DFT results

Calculations on V5Zn2Al (I4/mmm) with DFT-HSE06 yield a formation energy from the elements of -0.1 eV/atom.
With DFT-r2SCAN, we obtain for Hf2PtSi2 (hafnium platinum silicide) (C2/m) a formation energy from the elements of -1.0 eV/atom.
With GFN1-xTB (tight binding), we obtain for Cu8Ga intermetallic (I4/mmm) a compression modulus of 61 GPa.
Calculations on Ta2Hf5 (C2/m) (on the lattice of Ta2Nb5) with DFT-PBEsol yield a mean density of states in a window of roughly ±0.2 eV centred on E_F of 1.232 states/eV per atom.